{"compound": "K substituting for Nb in amorphous NbN", "system": "mean over sites", "method": "r2SCAN", "remark": "not checked against measurements; a learned potential made the glass", "substitution energy relative to bulk K and bulk Nb [eV]": 3.60}
{"compound": "Br_Mo defect at a depth of 2.3 Å in Mo/Si-terminated tetragonal MoSi₂(110)", "system": "Br relaxes off the site", "method": "BEEF-vdW on rescaled rev-vdW-DF2 geometries", "remark": "the same calculation in rev-vdW-DF2 missed its lab check on pure metals; a host atom moved far off its site; metastable, as a structure with a displaced host atom lies over 1 eV lower", "ΔE for host + HBr(g) → host with Br replacing one Mo + ½ H₂(g) + Mo(s) [eV]": 5.72, "solute segregation energy (zero at the corresponding site 4.6 Å deep, negative where this site is more stable) [eV]": -2.02}
{"compound": "Sb in place of one Si atom 1.6 Å below the Ni/Si-terminated NiSi(010) surface", "system": "axes b < a < c", "method": "BEEF-vdW on rescaled rev-vdW-DF2 geometries", "remark": "the same calculation in rev-vdW-DF2 missed its lab check on pure metals; metastable, as a structure with a displaced host atom lies lower", "substitution energy E_sub with SbH₃ gas minus 3/2 H₂ as the Sb reservoir and solid Si as the Si reservoir [eV]": 0.06, "solute segregation energy (zero at the corresponding site 5.0 Å deep, negative where this site is more stable) [eV]": -0.14}
{"compound": "Ga on W's site in amorphous Ni55W45", "system": "mean over sites", "method": "PBEsol on r2SCAN geometries", "remark": "not checked against measurements; a learned potential made the glass; only 1 site gave a value", "substitution energy relative to bulk Ga and bulk W [eV]": -0.24}
{"compound": "Mo in place of one Ti atom 4.6 Å below the Si/Ti-terminated C54-TiSi2(131) surface", "system": "axes a < b < c", "method": "rev-vdW-DF2", "remark": "this method missed its lab check on pure metals", "E_sub (Mo replacing Ti, solid Mo and Ti as references) [eV]": 0.23}
{"compound": "single Pd-for-Cu substitution 3.5 Å under the terminating Al plane of θ-CuAl₂(001)", "method": "r2SCAN+rVV10 on rescaled rev-vdW-DF2 geometries", "remark": "the same calculation in rev-vdW-DF2 missed its lab check on pure metals", "E_sub (Pd replacing Cu, solid Pd and Cu as references) [eV]": -1.18}
{"compound": "Ge substituting for Ti in amorphous Ti₄₇N₃₃O₂₀", "system": "mean over sites", "method": "PBEsol on r2SCAN geometries", "remark": "not checked against measurements; a learned potential made the glass", "substitution energy relative to bulk Ge and bulk Ti [eV]": 4.54}
{"compound": "substitutional In on the Ta site 3.3 Å below the N-terminated ε-TaN(101̄1) surface", "method": "RPBE on rescaled rev-vdW-DF2 geometries", "remark": "the same calculation in rev-vdW-DF2 missed its lab check on pure metals", "substitution energy E_sub with InH₃ gas minus 3/2 H₂ as the In reservoir and solid Ta as the Ta reservoir [eV]": 2.66}